Formula & Case & Functional & Remark & Result \\
\hline
gaseous FeBr(CO)4 & name: bromotetracarbonyliron & ωB97M-V without VV10//ωB97X-D3(BJ) & - & permanent dipole moment (PDM) 3.37 D \\
gaseous HfOBr & name: bromooxohafnium & ωB97M-V without VV10//ωB97X-D3(BJ) & - & permanent dipole moment (PDM) 4.33 D \\
gaseous GeCl2(NMe2) & name: dichloro(dimethylamido)germanium & ωB97M-V without VV10//ωB97X-D3(BJ) & - & permanent dipole moment (PDM) 3.69 D \\
gaseous NbH((CH3)3CNH)(N(CH3)2)3 & - & ωB97X-D3(BJ) & - & electric dipole magnitude 1.88 D \\
gaseous AuF & - & PBE0-D3(BJ) & - & dipole moment of the molecule, μ 4.17 D; E$_{HOMO}$ -8.32 eV; calculated H-L gap 4.35 eV; zero-point vibrational energy (ZPVE) 3.3 kJ mol⁻¹; S⦵(298 K) 242 J/(mol K); harmonic frequency of the strongest IR band 549 1/cm \\
gaseous TeCl4 & name: tellurium tetrachloride & ωB97M-V without VV10//ωB97X-D3(BJ) & - & permanent dipole moment (PDM) 0.84 D \\
gaseous Ga2(C7H17N2)2Cl2H2 (C7H17N2 has SMILES CN(C)CC(C)(C)C[NH-]) & from the crystal with space group P21/c, 2 formula units per primitive cell & rev-vdW-DF2 & - & magnitude of the molecular dipole 0.00 D; ⟨Ga–Cl⟩ 2.250 Å; ⟨Ga–N⟩ 2.166 Å \\
gaseous Co(CO)2(NO)(N2) & name: dicarbonyl(dinitrogen)(nitrosyl)cobalt & ωB97M-V without VV10//ωB97X-D3(BJ) & spin-contaminated & permanent dipole moment (PDM) 2.27 D \\
gaseous AlH2(SiH3) & name: dihydrido(silyl)aluminium & ωB97M-V without VV10//ωB97X-D3(BJ) & - & permanent dipole moment (PDM) 0.26 D \\
gaseous LuBr3 & - & PBE0-D3(BJ) & - & dipole moment of the molecule, μ 0.00 D; E$_{HOMO}$ -8.47 eV; calculated H-L gap 5.58 eV; zero-point vibrational energy (ZPVE) 5.0 kJ mol⁻¹; S⦵(298 K) 374 J/(mol K); harmonic frequency of the strongest IR band 252 1/cm \\
an isolated pair of neutral Br and Te atoms & lowest electronic state found, positive if the Te end is positive & scalar-relativistic r2SCAN & - & dipole moment at R = 2.2 Å -0.03 D; dipole moment at R = 2.4 Å 0.67 D \\
gaseous Si(NH2)(OCH3)2(CH2CH2CH3) & - & ωB97X-D3(BJ) & - & electric dipole magnitude 0.50 D \\